Simulation summary

1. gaseous Si(NsBu2), name: (di-sec-butylamido)silicon: binary-encounter-Bethe (BEB) theory on G0W0 levels//ωB97X-D3(BJ) (remark: not checked against measurements) electron-impact ionization rate constant (Maxwellian EEDF, Te = 2 eV) 1.7e-15 m³/s, electron-impact ionization rate constant (Maxwellian EEDF, Te = 3 eV) 9.3e-15 m³/s, electron-impact ionization rate constant (Maxwellian EEDF, Te = 5 eV) 4.8e-14 m³/s, electron-impact ionization rate constant (Maxwellian EEDF, Te = 10 eV) 2.2e-13 m³/s
2. gaseous ZrCl3I, name: trichloroiodozirconium: binary-encounter-Bethe (BEB) theory on G0W0 levels//ωB97X-D3(BJ) (remark: not checked against measurements) electron-impact ionization rate constant (Maxwellian EEDF, Te = 2 eV) 4.8e-16 m³/s, electron-impact ionization rate constant (Maxwellian EEDF, Te = 3 eV) 4.4e-15 m³/s, electron-impact ionization rate constant (Maxwellian EEDF, Te = 5 eV) 2.9e-14 m³/s, electron-impact ionization rate constant (Maxwellian EEDF, Te = 10 eV) 1.5e-13 m³/s
3. gaseous Cr(OAc)3, name: tris(acetato)chromium: binary-encounter-Bethe (BEB) theory on G0W0 levels//ωB97X-D3(BJ) (remark: not checked against measurements) electron-impact ionization rate constant (Maxwellian EEDF, Te = 2 eV) 3.2e-16 m³/s, electron-impact ionization rate constant (Maxwellian EEDF, Te = 3 eV) 3.3e-15 m³/s, electron-impact ionization rate constant (Maxwellian EEDF, Te = 5 eV) 2.6e-14 m³/s, electron-impact ionization rate constant (Maxwellian EEDF, Te = 10 eV) 1.5e-13 m³/s
4. gaseous Si(OMe)3(OPh), name: trimethoxy(phenoxy)silane: binary-encounter-Bethe (BEB) theory on G0W0 levels//ωB97X-D3(BJ) (remark: not checked against measurements) electron-impact ionization rate constant (Maxwellian EEDF, Te = 2 eV) 8e-16 m³/s, electron-impact ionization rate constant (Maxwellian EEDF, Te = 3 eV) 6.1e-15 m³/s, electron-impact ionization rate constant (Maxwellian EEDF, Te = 5 eV) 3.9e-14 m³/s, electron-impact ionization rate constant (Maxwellian EEDF, Te = 10 eV) 2.1e-13 m³/s